Formula  Case  Method  Remark  Nearest-neighbor O-Ru distance (shortest) [Å]  Q_Bader of solute O [e]  Voronoi volume of the oxygen solute atom [Å³]
O interstitial at the asymmetric 77° (9 -5 -4 -3)/(-3 8 -5 -7) grain boundary in hcp Ru  rank 98 among 116 sites, lowest MLIP energy first, solute density 1.09 nm⁻²  DFT-r2SCAN  may depend on the cell's size  1.89  -0.98  9.9